transition-state theory on RPBE with PBEsol's prefactor gives a single Mg adatom at a B step (with a triangular microfacet) of Hf(0001) (remark: the same calculation in r2SCAN+rVV10 missed its lab check on barriers; the prefactor is assumed, and may be tenfold off) an exchange-mediated step-descent rate per path, 25 °C of 0.00057 s⁻¹, an exchange-mediated step-descent rate per path, 100 °C of 0.84 s⁻¹, an exchange-mediated step-descent rate per path, 250 °C of 3400 s⁻¹ and an exchange-mediated step-descent rate per path, 400 °C of 340000 s⁻¹.
PBEsol on HSE06 geometries predicts that C on O's site next to Nb on Hf's site in monoclinic HfO2 (P21/c) (charge 0, spin 1/2, on the O site with 4 Hf at a mean 2.20 Å, about C1 symmetry, nucleus: Hf with 6 O at 2.03 to 2.28 Å and 1 C at 2.26 Å, 2.26 Å from the atom with the most spin) (remark: this charge is never the stable one) has a Voronoi atomic spin population ρ of 0.023 electrons.
r²SCAN with a full core hole predicts that an O atom (neighbours Ga at 1.83 Å (which has 4 O), Zn at 1.93 Å (4 O), Zn at 1.94 Å (4 O)) in In-Ga-Zn oxide (amorphous, 1:1:4 metal atomic ratio) (pristine, quenched model 5, 1 eV broadening, energies calibrated against the measured ZnO peak) (remark: such values missed their lab check; a learned potential made the glass) has an O K-edge absorption onset at a cross section of 0.25 Mb of 532.13 eV, an O K-edge XAS intensity-weighted average energy (IWAE, 528–548 eV) of 538.75 eV, a position of the 1st of 3 absorption peaks at the O K edge of 535.0 eV, an absorption peak position E_peak at the O K edge (peak 2 of 3) of 540.7 eV and an O K-edge absorption peak energy (3rd of 3 peaks) of 547.3 eV.
r²SCAN+rVV10 predicts that the band of the skeletal bend at C bonded to O and Ru (mixed with the skeletal bend at Ru bonded to three Al and six C; the 3rd highest in wavenumber of 3 such; one mode per cell) at the reacting site after the step Ru(dmbd)(CO)3 → Ru(dmbd)(CO)2* + CO* (dmbd = 2,3-dimethylbutadiene) on clean (111) surface of aluminum (1.1 nm² per periodic cell) (remark: the product may have lower forms) has a share of the assigned vibration in the band of 50 %.
ωB97X-D3(BJ) gives the gas-phase protolysis MgCp2 + HI → MgCpI + CpH a Mg-I distance (new bond, first product) of 2.52 Å, a Mayer bond order between the newly bonded Mg and I atoms in the first product of 0.99, a Hirshfeld atomic charge of magnesium in product 1 of 0.50 e, a length of the newly formed H–C bond in the second product of 1.11 Å and a second-product Mayer bond order for the newly created H–C bond of 0.92.
DD-r²SCAN predicts that Mg on Hf's site next to Y on Hf's site in HfZrO4 (Pc) (an ordered alloy, in its lowest form at each charge) (remark: not checked against measurements) has a minimum eigenvalue of the elastic dipole tensor P(q = -1), electron chemical potential at the VBM (positive for a defect that expands the host) of -0.6 eV, a middle of the three eigenvalues of the elastic dipole P, charge state q = -1, Fermi level pinned at the VBM, P > 0 for expansion of 15.0 eV and a highest elastic dipole principal value for the defect with charge -1, Fermi level at the top of the valence band (expansion positive) of 17.5 eV.
r²SCAN ΔSCF on HSE06 geometries gives a Hf atom (bonded to 5 O at 1.96 to 2.17 Å; 6.1 Å from the defect's centre; 1.2 Å into the monoclinic HfO2 from the interface) at an O vacancy with added 2 H (charge +4; 0.5 Å into the amorphous SiO2 from the interface) in a stack of layer of (001)-oriented m-HfO₂ with an amorphous SiO₂ underlayer (remark: atoms' shifts narrowly missed their lab check; one small model of the interface; atoms move off their sites; the passivant doesn't stay bonded at the defect; a final state kept from drawing electrons into an empty level; the frozen core made Hf's shifts 21% too large in test molecules) a Hf 4f core-level shift relative to the mean binding energy inside the defect-free monoclinic HfO₂ of 1.51 eV.
HSE06//r²SCAN+rVV10 gives the reaction O(g) → O(surface) on diamond(111), with one H on each top C atom, after adsorbing 2.3 O per nm² (0.88 nm² slab cell) (remark: r2SCAN+rVV10 missed its lab check on metals) an avg. reaction energy, zero to current coverage of -4.32 eV.